Computed values

## CuGeON (Pmc21, no. 26)
HSE results
BTE-calculated κ_latt in the direction of easiest heat flow at 300 K (DFT-HSE06): 32.20 W/(m·K)
κ_L enhancement of the isotopically pure crystal over natural abundance at 300 K in HSE06: 4.8 %

## BaCuPO4F (P212121, no. 19), temperature: 300
HSE results
remark: without scattering by spins
BTE-calculated κ_latt in the direction of easiest heat flow at 300 K (DFT-HSE06): 1.43 W/(m·K)
orientation-averaged phonon thermal conductivity at 300 K excluding phonon-isotope scattering (BTE with the HSE06 hybrid functional): 1.32 W/(m·K)
lattice thermal conductivity along the a axis at 300 K from the Boltzmann transport equation with HSE06: 1.11 W/(m·K)
lattice thermal conductivity κ_b at 300 K from HSE06 BTE calculations: 1.43 W/(m·K)
HSE06 κ_ph(300 K) along the crystallographic c axis from the Peierls–Boltzmann equation: 1.40 W/(m·K)